DFT results

compound & symmetry & system & method & remark & energy of substitution [eV] \\
\hline
MgCoF$_5$ & C2/c, no. 15 & Au$_{\mathrm{Mg}}$ defect, 1 in 8 & r2SCAN & not the ground state & 9.09 \\
BiI₆InNa₂ & #146 & Bi-site Si (Si(Bi)), 1 of 4 replaced & SCAN+rVV10 & doubtful: it includes the strain energy of another functional's geometry & 1.42 \\
Zr$_2$S & P6$_3$/mmc, no. 194 & Hf$_{\mathrm{Zr}}$ defect, 1 in 16 & PBEsol & - & 0.07 \\
Cd3Hg2Se4Te & P1 & Ag substituting for Hg (next to 2 Se and 2 Te), 1 in 6 & r2SCAN & - & 0.70 \\
TaNb2MoCo8 & P-4m2 & Hf substituting for Nb, 1 in 4 & MACE-MPA-0 (machine-learned potential) & - & -0.57 \\
A15 V3Pt & Pm-3n & Pd substituting for V, 1 in 24 & SevenNet-l3i5 (machine-learned potential) & - & -0.30 \\
V2GaC & P63/mmc & Au substituting for V, 1 in 16 & PET-OMAD-S (machine-learned potential) & - & 3.47 \\
M-yttrium tantalate & - & vanadium-on-tantalum substitution, 1 in 4 & r2SCAN & doubtful: two programs disagree under PBEsol & 2.02 \\
Cd$_2$ZnSSe$_2$ & P3m1, no. 156 & Al$_{\mathrm{Zn}}$ defect, 1 in 4 & SCAN+rVV10 & doubtful: it includes the strain energy of another functional's geometry & 0.56 \\
Y$_2$CoNi$_3$As$_4$ & C222, no. 21 & Fe$_{\mathrm{Ni}}$ defect (5-fold site), 1 in 9 & PBEsol & doubtful: it relaxed to a cell whose proportions differ from the given one's by over 8% & 0.41 \\
Ni5CuGe2 & Pbam & Si substituting for Ge, 1 in 8 & r2SCAN+SOC & doubtful: it includes the strain energy of another functional's geometry & -0.68 \\
MnAlSi & P4/nmm & In substituting for Al, 1 in 8 & PET-OMat-S (machine-learned potential) & - & 1.06 \\